otherwise hydrogen-terminated Si(111) surface, band of the Si-Si stretch of SiH bonded to two Cl and Si (mixed with the motion of the slab's own bonds; symmetric Si-Cl stretch of Cl bonded to Si; one mode per cell) at the reacting site after the step SiH2Cl2(g) → SiHCl2* + H* (at two neighbouring top atoms (bare Si and bare Si)), cell area 1.2 nm²
functional: r2SCAN+rVV10
remark: the product may have lower forms
bond length averaged over the stretching bonds: 2.338 Å
longitudinal interatomic force constant (Cartesian IFC) of the bond: 9.1 eV/Å²

α-cristobalite SiO2(101) slab bearing 4.9 NH2 per square nanometer of surface, band of the symmetric C-H stretch of CH3 bonded to Si (3 modes per cell) at the reacting site after the step N-H* + SiMe3(NMe2) → N-SiMe3* + HNMe2, cell area 1.6 nm²
functional: rev-vdW-DF2
remark: one of several forms of this termination; the product may have lower forms
bond length averaged over the stretching bonds: 1.103 Å